Computed values

formula & case & method & remark & result \\
\hline
GaN & interstitial silver atom, charge +2, spin 1/2, about Cs symmetry, nucleus: Ga with 4 N at 1.85 to 2.11 Å, 1 Ag at 2.35 Å and 3 Ga at 2.58 to 2.67 Å, part of the defect, 3.54 Å from the atom with the most spin & HSE06 & - & quadrupole coupling eQVzz/h of ⁶⁹Ga -41.4 MHz; field-gradient asymmetry η 0.86; net spin on the atom (in its Voronoi cell) 0.000 electrons; net s spin on the atom (in its PAW sphere) 0.001 electrons; net p spin on the atom (in its PAW sphere) -0.002 electrons; net d spin on the atom (in its PAW sphere) 0.001 electrons \\
monoclinic Ga$_2$O$_3$ & substitutional selenium on the oxygen site, charge +1, spin 1/2, on the O site with 3 Ga at a mean 1.91 Å, about C1 symmetry, nucleus: Ga with 4 O at 1.82 to 1.88 Å, 2.99 Å from the atom with the most spin & HSE06 & this charge is never the stable one & quadrupole coupling eQVzz/h of ⁶⁹Ga 16.6 MHz; field-gradient asymmetry η 0.75; net spin on the atom (in its Voronoi cell) -0.001 electrons; net s spin on the atom (in its PAW sphere) -0.002 electrons; net p spin on the atom (in its PAW sphere) -0.004 electrons; net d spin on the atom (in its PAW sphere) -0.001 electrons \\
theta-Al$_2$O$_3$ & vacancy–gallium complex (V$_{\mathrm{O}}$–Ga$_{\mathrm{Al}}$), charge +1, spin 1/2, on the Al site with 4 O at a mean 1.77 Å and the O site with 3 Al at a mean 1.83 Å, about Cs symmetry, nucleus: Ga with 3 O at 1.83 to 1.87 Å, part of the defect and with the most spin & r²SCAN on HSE06 geometries & this charge is never the stable one & quadrupole coupling eQVzz/h of ⁶⁹Ga 14.7 MHz; net spin on the atom (in its Voronoi cell) 0.480 electrons \\
rutile (TiO$_2$) & gallium–gallium complex (Ga$_{\mathrm{Ti}}$–Ga$_{\mathrm{Ti}}$), charge -1, spin 1/2, about C2 symmetry, nucleus: Ga with 6 O at 1.93 to 2.04 Å, part of the defect, 2.04 Å from the atom with the most spin, mean of 2 alike & HSE06 & this charge is never the stable one & quadrupole coupling eQVzz/h of ⁶⁹Ga -11.0 MHz; field-gradient asymmetry η 0.03; net spin on the atom (in its Voronoi cell) -0.006 electrons; net s spin on the atom (in its PAW sphere) -0.003 electrons; net p spin on the atom (in its PAW sphere) -0.006 electrons \\